LDA on r2SCAN+rVV10 geometries gives a freestanding (011)-oriented antipolar Pbca ZrO2 thin film with a thickness of 8 cation layers (indexed on a 10.1 × 5.3 × 5.1 Å cell, with 6 H2O taken up on each face per 74 Å² cell) (remark: the same calculation in r2SCAN+rVV10 missed its lab check) a surface formation energy (mean of both faces, relative to the crystal and free H2O at 0 K) of -0.49 J m⁻² and a ΔE per adsorbed H2O with respect to the clean film (negative when adsorption is favored) of -1.824 eV.